Compound; Space group; Case; Theory; Result
Ba3FeTiN4 (barium iron titanium nitride); C2/c; compare: mixture; DFT-PBEsol; "volume in PBEsol 18.88 Å³ per atom; formation energy in PBEsol -0.986 eV per atom; largest moment on an atom in PBEsol 1.65 μB"
Li3WO4(OH); P-1; compare: mixture; DFT-PBEsol; "volume in PBEsol 9.07 Å³ per atom; formation energy in PBEsol -2.079 eV per atom"